DFT results

We ran DFT-PBEsol on HfCu6Ga4Al2 (space group Immm, no. 71) and found that its incompressibility is 134 GPa.
We ran DFT-r2SCAN on Ca3Cd(O2)4 (space group P2, no. 3) and found that its net spin moment is 0.00 Bohr magnetons per atom.
When NiCrTe4 (space group C2/m, no. 12) is calculated with r2SCAN+rVV10, the energy cost of exfoliation per unit area (ΔE_exf) is 28.4 meV Å⁻².
When the hexagonal Pd2Ge(11-21) surface is calculated with DFT-r2SCAN, the specific surface energy is 1.27 J/m2.
We ran DFT-r2SCAN on Ta2WCu (space group P4/nmm, no. 129) and found that its ΔHf is -0.04 eV atom⁻¹.
When interstitial H in YMg15 (space group P3m1) is calculated with DFT-r2SCAN, the H binding energy (one added atom) is 1.16 eV, the relaxation volume of one H interstitial is 1.4 Å^3 and the change in the cell's net magnetic moment due to a single hydrogen interstitial is 0.00 μ_B.
When RaGe4O9 (space group P-6c2) is calculated with DFT-r2SCAN, the incompressibility is 117 GPa.
We ran DFT-r2SCAN on CsRuRh3GeAs2 (space group Cmmm, no. 65) and found that its incompressibility is 61 GPa.
When Cu(N2)(PF6) (space group P213, no. 198) is calculated with r2SCAN+rVV10, the volume is 15.5 Å³/atom.
We ran DFT-r2SCAN on Be31InTe32 (space group P-43m, no. 215) and found that its volume is 23.2 Å³/atom.
When Sc2Si (space group Pnma, no. 62) is calculated with DFT-r2SCAN, the shear modulus is 49 GPa and the modulus of elasticity is 122 GPa.
When Y6Zr21C26 (space group Fm-3m, no. 225) is calculated with DFT-r2SCAN, the ΔHf is -0.82 eV atom⁻¹.
We ran derived from HSE06, and from the study of doping limits (r2SCAN+rVV10, against HSE06's band edges) on Y2Sn3Te6 (space group C2/m, no. 12) and found that its energy span from the hole-doping limit to the electron-doping limit is 0.15 eV.
We ran DFT-r2SCAN on Na3Li3BeS4 (space group P63mc, no. 186) and found that its density is 1.99 g/cm3, its energy relative to competing phases is 34 meV per atom and its cohesive energy of the solid is 3.49 eV atom⁻¹.
When the Sr2SF2(01-11) surface (space group P-3m1, no. 164) is calculated with r2SCAN+rVV10, the semilocal IP is 5.01 eV and the electron affinity χ from a semilocal functional is 1.21 eV.
When the HfPt2(211) surface (space group Fm-3m, no. 225) is calculated with DFT-r2SCAN (remark: perhaps lowered by a distortion), the specific surface energy is 1.23 J/m2.